Calculated properties

Task: estimate the HSE06+D3(BJ) result for a two-dimensional (2D) nanosheet of Mo1 S3 Se1 V1 in Cm, No. 8 (1 layer) (remark: doubtful: it includes the strain energy of another functional's geometry).
Answer: formation energy -0.8 eV/atom

Task: estimate the SCAN result for CaPb2SnTe2S2 in P2/m (remark: doubtful: it includes the strain energy of another functional's geometry).
Answer: formation energy -0.8 eV/atom

Q: What does vdW-DF2 give for CaPtGe in P-62m (remark: doubtful: it includes the strain energy of another functional's geometry)?
A: The formation energy is -0.8 eV/atom.

Q: What does PET-MAD-S 1.6 (machine-learned potential) give for F6 Li2 Te1 in P3̄1m, No. 162?
A: The formation energy is -2.6 eV/atom.

Q: What does MS-PBEl give for Ga1 Ge1 Ir2 La1 in P4/nmm, No. 129 (remark: doubtful: it includes the strain energy of another functional's geometry)?
A: The formation energy is -0.8 eV/atom.

In the lab, Ta2C (P-3m1) shows a formation enthalpy of -202.92 kJ/mol (298 K).
Task: estimate the SG4 result for Ta₂C (tantalum hemicarbide) in P3̄1m, No. 162 (remark: doubtful: it includes the strain energy of another functional's geometry).
Answer: formation energy -0.6 eV/atom

Task: estimate the r2SCAN+rVV10 result for AgMnO₄ (silver permanganate) in P2₁/c, No. 14 (remark: doubtful: it includes the strain energy of another functional's geometry).
Answer: formation energy -1.0 eV/atom

Task: estimate the DFT-LDA result for Hg1 Mg3 Se2 Te2 in Amm2, No. 38 (remark: doubtful: it includes the strain energy of another functional's geometry).
Answer: formation energy -0.8 eV/atom

Q: What does GGA-PBEsol give for Co2Al3Si in Fd-3m?
A: The formation energy is -0.6 eV/atom.

Q: What does r2SCAN+D4 give for Al2 Se1 Te3 Zn1 in P1, No. 1?
A: The formation energy is -0.7 eV/atom.

Q: What does SevenNet-l3i5 (machine-learned potential) give for Cd4 Mg1 S8 Zn3 in Cm, No. 8?
A: The formation energy is -0.8 eV/atom.

Q: What does BEEF-vdW give for Fe1 Pt5 Zn4 in P4/mmm, No. 123 (remark: doubtful: it includes the strain energy of another functional's geometry)?
A: The formation energy is -0.5 eV/atom.

Task: estimate the DFT-LDA result for Mg2 O3 Zn1 in Cmc2₁, No. 36.
Answer: formation energy -2.6 eV/atom

Q: What does PET-OMat-S (machine-learned potential) give for Al2 Bi3 Ga4 P1 Sb2 in P1, No. 1?
A: The formation energy is 0.0 eV/atom.

Task: estimate the AM05 result for Mo2 Ta5 in R3̄m, No. 166.
Answer: formation energy -0.1 eV/atom

Q: What does GGA-PBEsol give for Pb3S2Te in C2/c?
A: The formation energy is -0.5 eV/atom.

Q: What does MS-B86bl give for TiPt4S3Se7 in Cm (remark: doubtful: it includes the strain energy of another functional's geometry)?
A: The formation energy is -0.5 eV/atom.

Task: estimate the MACE-MPA-0 (machine-learned potential) result for Cu4 Ge1 S8 Si1 Zn2 in Amm2, No. 38.
Answer: formation energy -0.5 eV/atom

Q: What does vdW-DF3-opt2 give for ScSeS in C2/m (remark: doubtful: it includes the strain energy of another functional's geometry)?
A: The formation energy is -1.6 eV/atom.

Q: What does r2SCAN meta-GGA give for Ga3 Mg1 Pt3 in R3̄, No. 148?
A: The formation energy is -0.7 eV/atom.

Q: What does r2SCAN+rVV10 give for Co2 Ni2 Pt1 in R3̄m, No. 166 (remark: doubtful: it includes the strain energy of another functional's geometry)?
A: The formation energy is 0.0 eV/atom.

Q: What does PET-OMAD-S (machine-learned potential) give for Ba4 Se3 Te1 in Im3̄m, No. 229?
A: The formation energy is -1.8 eV/atom.

Task: estimate the DFT-LDA result for Mg2 Ni1 Si1 in P6₃/mmc, No. 194 (remark: doubtful: it includes the strain energy of another functional's geometry).
Answer: formation energy -0.3 eV/atom

Task: estimate the GGA-PBEsol result for As1 La4 P1 Sb2 in Cmmm, No. 65.
Answer: formation energy -1.3 eV/atom